According to GGA-PBEsol, niobium carbide (Nb3C2) (space group P4/mbm) has a V/N of 12 A^3/atom. According to r2SCAN meta-GGA, Ti8Mo4NiRh3 intermetallic (space group Pm-3m) has a V/N of 15 A^3/atom.